DFT results

crystal	space group	functional	mean distance from Ag to its 9 nearest neighbours [Å]	mean distance from Cu to its 9 nearest neighbours [Å]
Ag3CuSb4	Cm	GGA-PBEsol	2.919	2.871